DFT results

When hexagonal Hf4ZnC2S in P-6m2, hexagonal is calculated with DFT-r2SCAN, the theoretical density is 11.10 g/cc, the average distance from each atom to its closest neighbor is 2.408 angstrom, the lattice parameter a is 3.321 angstrom, the unit-cell parameter c is 13.08 angstrom and the mean C-site bond distance (CN = 6) is 2.278 angstrom.